Calculated properties

Within DFT (r2SCAN), the (10-11) surface of SrPdAu4 in P-6m2 (ending in Au over Au and SrAu2) is found to have a work function of 4.49 eV.

Within DFT (r2SCAN), the (100) surface plane of Ir7Mg4As6 in Im-3m, no. 229 (terminated by half a layer of Mg4Ir2, with As beneath) is found to have a work function of 3.93 eV.

Within DFT (r2SCAN), the (111) surface plane of AlSc3O in Pm-3m, no. 221 (terminated by half a layer of O, with Sc3Al beneath) is found to have a work function of 4.04 eV.

The (211) surface plane of Hg4Ni in Im-3m, no. 229 (terminated by half a layer of Hg, with NiHg2 beneath) was studied in DFT (r2SCAN), where its work function equals 4.23 eV.

The (101) surface of LaNiRuB2 in I-4m2 (ending in B over Ni) was studied in DFT (r2SCAN), where its work function equals 4.43 eV.

The (001) surface of Ca6Zn2O in P21/c (ending in Ca over 2 Zn) was studied in DFT (r2SCAN), where its work function equals 2.82 eV.

Within DFT (r2SCAN), the (001) surface plane of SnPt5Si in P4/mmm, no. 123 (PtSn-terminated, with 2 Pt beneath) is found to have a work function of 4.72 eV.

The (0001) surface plane of hexagonal Co3N (terminated by half a layer of N, with 3 Co beneath) was studied in DFT (r2SCAN), where its work function equals 5.20 eV.

Within DFT (r2SCAN), the (111) surface of TaH in Cccm (ending in H over 2 Ta) is found to have a work function of 4.10 eV.

The (103) surface plane of Ru2GdP2 in I4/mmm, no. 139 (Ru-terminated, with P beneath) was studied in DFT (r2SCAN), where its work function equals 3.93 eV.

Within DFT (r2SCAN), the (110) surface plane of L12 PtNi3 (terminated by half a layer of Ni, with NiPt beneath) is found to have a work function of 4.58 eV.

The (101) surface plane of Sn3NiSr in I4mm, no. 107 (terminated by half a layer of Sr, with Sn and Ni beneath) was studied in DFT (r2SCAN), where its work function equals 2.94 eV.

The (011) surface of Cu2SiTe3 in Imm2 (ending in Te over Si) was studied in r2SCAN+rVV10, where its work function equals 5.32 eV.

Within DFT (r2SCAN), the (101) surface of Ta2Ru in I4/mmm (ending in half a plane of Ru over Ta) is found to have a work function of 4.05 eV.

Within DFT (r2SCAN), the (101) surface plane of SnAlZn2Rh4 in P4/mmm, no. 123 (terminated by 2 Rh, with AlSn beneath) is found to have a work function of 4.65 eV.

Within DFT (r2SCAN), the (111) surface plane of CsCl-type AlSc (Al-terminated, with Sc beneath) is found to have a work function of 4.61 eV.